Simulation summary

Within PBEsol, NbVC [P3m1] (+3% biaxial strain in the (11-20) plane) is found to have a volume per atom of 12.8 Å3/atom.

Within PET-MAD-S 1.6 (machine-learned potential), In3AlSb3As [Pmmm] is found to have an isotropic shear modulus μ (Hill approximation) of 26.86 GPa and an E_VRH of 69.46 GPa.

WTi3O8 [Cmmm] was studied in HSEsol, where its magnetic moment per atom equals 0.17 μB/atom.

Within PBE+D3(BJ), Al2YN3 [#164] (on the lattice of InAl2N3) is found to have a mean NN distance of 1.989 Å and a ⟨dNN⟩ (Y site, 3-fold coordination) of 2.037 Å.

Within HSE06@PBE, an ultrathin sheet of Ge4SSeTe2 (+2% biaxial strain in its plane) is found to have a calculated lowest direct band-gap energy E_dir of 1.031 eV.

Within PBE, MnCdTe2 [#164] is found to have a volume per atom of 26.8 Å3/atom.

Fe2PtNi [Pmmm] (+3% biaxial strain in the (001) plane, other dimensions held) was studied in PBEsol, where its D(E) averaged from about 0.2 eV below to about 0.2 eV above EF equals 0.687 states/eV per atom, its average vF equals 3.899 10⁵ m/s, its spin polarization near the Fermi level equals -50.35 %, its largest local magnetic moment (spin contribution) equals 2.786 μB, its E(ε) − E(0) equals 32.73 meV atom⁻¹ and its half-trace of the in-plane stress tensor (compression negative) equals 13.48 GPa.

Within r2SCAN, AlTlCO [#186] is found to have a volume per atom of 13.4 Å3/atom.

Al2Mn3Nb3 [#160] was studied in PET-OMat-S (machine-learned potential) (remark: without LO-TO splitting), where its highest optical phonon frequency at Γ equals 333 cm-1.

CaBa2B2O6 [#12] (-1% biaxial strain in the (001) plane) was studied in PET-OMAD-S (machine-learned potential), where its E(ε) − E(0) equals 1.737 meV atom⁻¹ and its half-trace of the in-plane stress tensor (compression negative) equals -2.065 GPa.

GaSc5N6 [P-6m2] (+3% uniaxial strain along [0001]) was studied in PBEsol, where its volume per atom equals 13.0 Å3/atom.

LiNaS2 [#194] was studied in PBEsol, where its unit cell dimension a equals 4.136 Å, its unit cell dimension c equals 10.34 Å, its D_calc equals 2.039 g/cm3 and its mean NN distance equals 2.427 Å.

Zn4Pd3Ag [#166] (at 6 GPa) was studied in PBEsol, where its unit cell dimension a equals 5.595 Å, its unit cell dimension c equals 12.24 Å, its D_calc equals 10.33 g/cm3, its mean NN distance equals 2.603 Å, its distance from silver to the closest atom in its first coordination shell equals 2.603 Å and its largest Ag–ligand distance in the first coordination shell equals 2.797 Å.

Fe3GaO [Pm-3m] was studied in WC, where its magnetic moment per atom equals 1.05 μB/atom.

AlGaN2 [#6] was studied in PBEsol, where its distance from gallium to the closest atom in its first coordination shell equals 2.076 Å and its largest Ga–ligand distance in the first coordination shell equals 2.106 Å.

Experimentally, Si3N4 (amorphous) has an electron mass of 0.5 m_e (film, approximate value). α-Si3N4 (+3.6% shear strain between [0001] and [1-100]) was studied in PBEsol, where its electron effective mass equals 0.68 m₀.